| compound | case | theory | remark | result |
|---|---|---|---|---|
| lone Pt atom on free-standing graphene with a 4-vacancy cluster comprising one C site and its three adjacent sites | relaxed adsorption geometry | r²SCAN+rVV10 | this method missed its lab check | magnitude of z relative to the sheet midplane 0.01 Å |
| one Mo adatom on free-standing graphene with a H-saturated four-atom hole (one C and its three neighbours removed), one H per each of 6 edge atoms | relaxed adsorption geometry | r²SCAN+rVV10 | this method missed its lab check | magnitude of z relative to the sheet midplane 0.89 Å |
| one Ir atom on free-standing graphene with a six-atom hole (one ring) whose 6 rim atoms each carry one F | at the transition state for passing through | r²SCAN+rVV10 | the highest hop lies on one face, not in the crossing | magnitude of z relative to the sheet midplane 1.76 Å; Bader partial charge of iridium 0.48 e; Hirshfeld-partitioned spin magnetization on Ir 0.58 Bohr magnetons; total magnetisation 1 Bohr magnetons; shortest Ir–C interatomic distance 1.96 Å; shortest Ir–F interatomic distance 2.08 Å |
| single Li atom on freestanding 1H-MoSe2 monolayer with two adjacent Se column vacancies (four Se atoms missing) | at the first-order saddle point of the penetration path | r²SCAN+rVV10 | - | magnitude of z relative to the sheet midplane 0.00 Å; Bader partial charge of lithium 0.85 e; shortest Li–Mo interatomic distance 2.38 Å; energy penalty for distorting the sheet 0.49 eV |